IrCo4Rh2 (R3m) by MACE-MPA-0 (machine-learned potential) => elastic constant C44 108.0 GPa, Poisson's ratio (Hill average) 0.281, longitudinal speed of sound in a polycrystal 5.954 km/s, transverse speed of sound in a polycrystal 3.283 km/s, elastic Debye temperature 466.6 K
WRu5Al4 (P4/mmm) by HSE06 => density of states within about 0.2 eV of the Fermi level 0.390 states/eV per atom
copper cadmium germanium sulfide (Pmn2_1), P = 12 GPa by HSE06 => onset of strong absorption (10 per μm) 3.720 eV, reflectance at 589 nm 20.21 %, refractive index at 589 nm 2.634, extinction coefficient at 589 nm 0.000, refractive index at 193 nm 2.593, extinction coefficient at 193 nm 1.491
Hg8SeTe7 (Pmm2) by Stillinger-Weber (force field) => volume 33.0 Å³/atom